According to r2SCAN+rVV10, HF-exposed fluorinated α-Al2O3(0001) (starting surface 15.3 bridging F/nm², HF uptake 1.5 per nm²) (periodic surface cell, 1.37 nm² in area) (remark: a rebuilt layer, which a real surface needn't reach; from a provisional projection) has a mean F–Al pair ICOHP for added F located more than 0.6 Å below the topmost of its 3 bonded Al of -3.86 eV and an ICOBI_avg(F–Al) for introduced F bound to 3 Al (the highest of them more than 0.6 Å above that F) of 0.27.